[transition-state theory on HSE06-D3(BJ)//r²SCAN+rVV10] a-HfO₂ (6.7 OH/nm²), reaction [C5H9O2]* + HfCp(NMe2)3 → NMe2* + [C5H9O2]Hf(C5H5)(NMe2)2* (HfCp(NMe2)3 = (cyclopentadienyl)tris(dimethylamido)hafnium) at a full inhibitor layer of pivalic acid (bound by tBuCOOH + OH* → C5H9O2* + H2O; 3.3 per nm²), less one molecule per cell,, surface cell area 1.19 nm², p = 10 Pa (remark: not checked against measurements; a product has no bond to the surface, and might desorb; an unconfirmed saddle; one patch of a glass that a learned potential made; with estimated vibrations): log10 of the net rate per site in s⁻¹, ignoring competing reactions (150 °C) = -17.5, log10 of the net rate per site in s⁻¹, ignoring competing reactions (250 °C) = -15.3, log10 of the net rate per site in s⁻¹, ignoring competing reactions (350 °C) = -13.7
[HSE06] wurtzite gallium nitride, Oᵢ, most favourable atomic arrangement for each defect charge (remark: not checked against measurements): relaxation volume (charge -2, Fermi level at the valence band top) = 10.7 Å³, relaxation volume (charge -2, Fermi level at the conduction band bottom) = -1.5 Å³, slope of the formation energy with tensile biaxial strain in the (001) plane (charge -2, Fermi level at the valence band top) = -139 meV/%, slope of the formation energy with tensile strain under uniaxial stress along [100] (charge -2, Fermi level at the valence band top) = -47 meV/%
[r²SCAN+rVV10] fully passivated Ge(100)-2×1 with one OH on each dimer atom along one side of the row and one H on each along the other, gain peak (mostly the umbrella of CH3 bonded to C) in the infrared difference spectrum (after less before, reacting groups only, field normal to the surface, 20 cm-1 line width) of the step O-H* + Hf(NEtMe)4 → O-Hf(NEtMe)3* + HNEtMe, simulation cell of 1.3 nm² (remark: the product may have lower forms): harmonic wavenumber = 1395 cm-1
[rev-vdW-DF2] the reaction CH3CH(CH3)OH* → CH3C(CH3)OH* + H* on Ir(111) precovered with 11.6 F per nm², 1.03 nm² cell (remark: this method missed its lab check on clean surfaces' barriers; the barrier may be too low, as DFT didn't follow the whole path): activation barrier from the adsorbed reactant = 0.60 eV
[r²SCAN+rVV10] amorphous SiO2 with 4.1 OH per nm², band of the bend of OH bonded to Si (mixed with the Si-O stretch of OH bonded to Si; motion of the slab's own bonds; the lower in wavenumber of 2 such; one mode per cell) at the reacting site before the step O-H* + SiPh(OMe)3 → O-SiPh(OMe)2* + MeOH, 1.5 nm² cell (remark: one small patch, and a learned potential made the glass; less sure, as it couples to atoms that were held): share of the named motion in the band = 62 %
[scalar-relativistic CCSD(T)] an isolated pair of neutral Cl and Re atoms, lowest electronic state found, head-on collision, by centre-of-mass energy (remark: not checked against measurements): distance of closest approach (at 300 eV) = 0.828 Å, distance of closest approach (at 1000 eV) = 0.592 Å, distance of closest approach (at 3000 eV) = 0.4192 Å
[HSE06 (partly with r²SCAN force constants) + T-matrix and Boltzmann transport] alpha-alumina (#167), Ga_Al, uncharged defects at 1E20/cm3, mean over crystal directions (remark: the same calculation in r2SCAN missed its lab check): lattice thermal conductivity at 300 K (with only the defect's mass change) = 32.7 W/(m K), lattice thermal conductivity at 300 K (with only the defect's force-constant change) = 36.9 W/(m K)
[r²SCAN with HSE06 band edges] orthorhombic silicon carbodiimide nitride (#41), Gd_Si, Δμ_Gd = -4.99 eV, Δμ_Si = -2.98 eV, relative to the elemental phases (remark: the host itself is unstable; the chemical potentials are unsure; not converged with the cell's size; an unsure finite-size correction; the guest's 4f shell is frozen; not checked against measurements): formation energy with Fermi level at valence band top (charge +3) = 3.45 eV
[HSE06 on r²SCAN geometries] InGaZnO₄ (space group R3m) doped with 1.4×10²¹ cm⁻³ Nb on 11.1% of the Ga sites, Ga and Zn on separate crystal planes, periodically arranged neutral dopants, cell fixed to the undoped r2SCAN one, site point group m, spin-orbit interaction omitted (remark: this method missed its lab check; another form is close in energy, and other methods may prefer it): calculated change in the band gap on doping (between the host-like band edges) = -0.026 eV
[RPBE on rescaled r²SCAN geometries] tetragonal niobium phosphide (#109), freestanding 1.09 nm (112) film, asymmetric slab of 10 atomic layers, Nb-terminated top surface (remark: functionals differ widely on its moments): largest atomic magnetic moment = 0.00 μB
[rev-vdW-DF2//r²SCAN+rVV10] 1L MoS₂, adsorbed oxygen at an areal density of 5.7 atoms/nm², cell area 1.40 nm² (remark: a rebuilt layer, which a real surface needn't reach): shift of the vacuum level from the unmodified surface (against the potential deep in the slab) = 1.68 eV
[PBEsol] cubic nickel monoaluminide (#221), [010]-oriented step edge on the aluminum-terminated (100) face, (401) vicinal model, 11.4 Å terrace width, non-reconstructed one-layer step, energetically preferred edge termination in PBEsol halfway between the chemical potential limits, 8-coordinate Al as its lowest-coordinated atom, aluminum deficiency of 0.5 atoms per edge repeat referenced to crystal and terraces (remark: such dipoles came out smaller than the few measured ones): step dipole moment per period (positive if it lowers the work function) = -0.141 D
[optB88-vdW//rev-vdW-DF2] the reaction AlClF* → AlF* + Cl* on Al/Ir-terminated IrAl(110) (remark: this method puts whole depositions too far uphill): reaction energy (each species adsorbed separately) = 0.36 eV
[ωB97M-V//ωB97X-D3(BJ)] e + SbO(OH)₂ → O + Sb(OH)₂+ + 2e (dissociative ionization, gas phase) (remark: not checked against measurements): thermochemical threshold energy at 0 K = 10.65 eV
[LAK on r²SCAN geometries] amorphous oxide with a metal composition of In:Ga:Zn = 1:1:4, O atom (bonded to 1 Ga and 2 Zn; 3.29 Å from the defect) at an O vacancy holding one H (charge +1; as H on metal; the missing O was bonded to 4 Zn; nearest metals Zn at 1.9 Å, Zn at 2.1 Å, Zn at 2.4 Å, Zn at 2.8 Å and Zn at 2.9 Å) (remark: such values missed their lab check; a learned potential made the glass): quadrupole coupling C_Q of ¹⁷O = -3.59 MHz
[transition-state theory on r²SCAN+rVV10] a-TiO₂ (4.1 OH/nm²), trimethoxy(propyl)silane adsorbed, surface cell area 1.46 nm², p = 10 Pa (remark: not checked against measurements; one patch of a glass that a learned potential made): log10 of the equilibrium fractional coverage by the intact molecule, ignoring reactions (250 °C) = -3.8
[ωB97M-V//ωB97X-D3(BJ)] electron-induced dipolar dissociation of gaseous VO(OH)₂ into VO(OH)⁺ and OH⁻ (remark: not checked against measurements): thermochemical threshold energy at 0 K = 11.03 eV
[HSE06] oxygen vacancy in amorphous mixed Ga–Zn oxide, metal ratio Ga:Zn = 2:1, N = 168 atoms, sample 7, EF − E_CBM = 0, with respect to ½O₂ (remark: a learned potential made the glass; not checked against measurements; corrected for the glass's own relaxation): formation energy at the most stable site (charge +2) = 2.93 eV
[a collision-limit estimate on r²SCAN-D4//PBE0-D3(BJ) with Lindemann falloff] gas-phase reaction MoO2Cl2 → MoOCl2 + O (remark: not checked against measurements): log10 of an upper bound on the rate constant in s⁻¹ (300 °C, in 100 Pa of N2) = -39.2
[HSE06 on r²SCAN geometries] amorphous In-Ga-Zn oxide (In:Ga:Zn = 1:3:2), Ga atom (bonded to 4 O; 3.24 Å from the defect) at an O vacancy (charge +2; the missing O was bonded to 1 In, 1 Ga and 1 Zn; nearest metals Zn at 2.4 Å, In at 2.9 Å, Ga at 3.2 Å, Ga at 3.3 Å and Ga at 3.4 Å) (remark: such values missed their lab check; a learned potential made the glass): quadrupole coupling C_Q of ⁷¹Ga = -29.8 MHz
[rev-vdW-DF2 with HSE06 band edges] polar orthorhombic zirconia, Coᵢ, atoms exchanged with reservoirs of the pure elements (remark: a lower state may be missing; not checked against measurements): formation energy with Fermi level in mid gap = 2.97 eV, most stable charge with Fermi level in mid gap = 1 e
[a mean-field microkinetic model on rev-vdW-DF2 (worse than guessing on published processes)] thermal ALD of Mo on Mo(321) from Mo(N(CH3)2)4, then H2, doses: 10 Pa for 2 s then 100 Pa for 10 s, with 5 s purges (remark: this model missed its lab check; every site acts as a step edge in the model; the model has no sink for the precursor's carbon, so any that stays limits growth; saturation is unsure, as dense layers rebuild the surface; no growth of Mo, with solid MoC favoured; that may be false, as this functional puts deposition too far uphill): net Mo growth per cycle (300 °C) = 0.00 atoms/nm², net Mo growth per cycle (400 °C) = 0.0055 atoms/nm²
[LDA] Er-doped polar orthorhombic Hf₀.₅Zr₀.₅O₂ (Pca2₁) with Er on 12.5% of cation sites and charge-compensating vacancies on 3.12% of O sites, relaxed lattice parameters and positions (zero stress), one Hf₁₄Zr₁₄Er₄O₆₂ SQS, no configurational averaging: mean static permittivity (at fixed strain) = 24.9, static permittivity along the long axis a (at fixed strain) = 20.8, static permittivity along b (at fixed strain) = 24.9, static permittivity along the polar axis c (at fixed strain) = 29.0
[r²SCAN] InGaZnO₄ in a low-density amorphous state at 4.75 g/cm³, In atom (bonded to 5 O; 3.53 Å from the defect) at interstitial H (charge +1; as a hydroxyl; nearest metals In at 2.5 Å, In at 2.6 Å, In at 2.7 Å, Zn at 2.9 Å and Ga at 3.2 Å) (remark: not checked against measurements; a learned potential made the glass; without the cell's charged background, about 0.2 eV higher per unit of positive charge; with the core hole its sign may differ): initial-state In 1s binding-energy shift (relative to its element's mean in the defect-free film) = 0.07 eV, initial-state In 1s binding-energy shift (relative to the same atom without the defect) = 0.04 eV
[r²SCAN] missing O atom near the interface of amorphous Al₂O₃ with amorphous In₃GaZn₂O₈, 2.6 Å into the amorphous In3GaZn2O8 from interface 1, total charge +1, reaction: H in the O vacancy → the vacancy + H on a nearby anion (remark: one path at one site in one model; an end point may not be fully relaxed; may include a change elsewhere in the stack; more than one step, with one saddle converged; not checked against measurements): forward barrier = 1.29 eV
[PBEsol] Ti substituting for Ni at the (101) twin boundary in MnP-type NiSi, one solute atom per 1.01 nm² (remark: not checked against measurements; the fracture surfaces are metastable): Rice-Wang change in the work of separation per solute atom (negative if embrittling) (solute left where the cleavage finds it) = -0.78 eV
[harmonic transition-state theory on rev-vdW-DF2] *HCHO → *CH₂ + *O over Cu(111) (remark: this method missed its lab check on barriers): log10 of the forward rate constant in s⁻¹ (200 °C) = -0.3, log10 of the forward rate constant in s⁻¹ (300 °C) = 1.9, log10 of the forward rate constant in s⁻¹ (400 °C) = 3.5, log10 of the backward rate constant in s⁻¹ (300 °C, per site at unit coverages) = 5.4, log10 of the reaction probability per collision from the gas (300 °C) = -12.5
[RPBE] fcc Ir(111) / melt-quenched W₂N (≈ 10 Å) / fcc Ir(111) trilayer, E_min of 3 small samples, layers bottom to top, close-packed rows parallel, leads mutually aligned (remark: the same calculation in r2SCAN missed its lab check; a learned potential made the glass): rigid work of separation (at the weakest rigid cut) = 3.28 J/m², relaxed work of separation (at the weakest rigid cut) = 3.14 J/m², rigid work of separation (between the lower Ir and the W2N) = 5.69 J/m², rigid work of separation (between the W2N and the upper Ir) = 5.86 J/m²
[PBEsol] Y-Ta co-doped Pbcn HfO₂ (12.5 cat.% Y, 12.5 cat.% Ta), relaxed lattice parameters and positions (zero stress), one Hf₂₄Y₄Ta₄O₆₄ SQS, no configurational averaging (remark: not checked against measurements): calculated band gap (counting any defect levels) = 4.21 eV
[PBE0-D3(BJ)//ωB97X-D3(BJ)] gaseous HfEt(NMe2), name: (dimethylamido)(ethyl)hafnium (remark: not checked against measurements; the spin-orbit correction may lower a closed shell slightly too much; more diffuse functions might bind the anion more): adiabatic electron affinity = 0.28 eV
[r²SCAN+rVV10] pristine Rh(111), N atom (in H3N2; bonded to 2 H and N, and to Rh of the surface) of the adsorbed product of the step N2H4 → NHNH2* + H* (N2H4 dissociates at a bond to H), at a coverage of 1.01/nm² (remark: the product may have lower forms): bond length N-H = 1.02 Å, bond length N-N = 1.44 Å, bond length N-Rh (to the surface) = 2.12 Å, height above the adsorbate-free surface's top heavy atom = 2.0 Å
[TASK on r²SCAN geometries] SiGe (F-43m) with Bi on 3.7% of the Si sites (8.7×10²⁰ cm⁻³), ordered alloy, periodic array of neutral dopants, at the undoped r2SCAN lattice, no spin-orbit coupling (remark: not checked against measurements): shift of the valence band edge on doping (aligned at the host's cores) = -0.019 eV, spectral weight kept by the valence band edge = 98 %, share of the valence band edge on Bi = 4.1 %, shift of the conduction band edge on doping (aligned at the host's cores) = -0.103 eV, spectral weight kept by the conduction band edge = 87 %, share of the conduction band edge on Bi = 5.9 %